Calculated properties

Bi4Sc5Se, (001) surface slab, film thickness ~15 Å, plane indexed on the ordered lattice, In replacing the outermost Bi atoms by HSE06 hybrid DFT => electronic density of states near the Fermi level (within about 0.2 eV) 0.394 states/eV per atom
Ag4Zn5 in No. 139 by HSE06 hybrid DFT => electronic density of states near the Fermi level (within about 0.2 eV) 0.210 states/eV per atom
AgSr2 (100) in No. 62, thickness t = 8.8 Å by vdW-DF3-opt1 => electronic density of states near the Fermi level (within about 0.2 eV) 0.787 states/eV per atom
SrCuGaN in P4/nmm, (100) surface, 3.7 Å film by r2SCAN+SOC (remark: doubtful) => electronic density of states near the Fermi level (within about 0.2 eV) 0.287 states/eV per atom